{"formula": "YNiB4", "sg": "Pbam", "xc": "DFT (r2SCAN)", "average interband contribution to Im(ε) in the 800–2500 nm range": 27}
{"formula": "MgZnGa", "sg": "C2/m", "xc": "DFT (r2SCAN)", "color coordinate L*": 88, "a* (CIELAB colour)": -1, "b* coordinate in CIELAB colour space": -3, "metric chroma C*_ab": 4}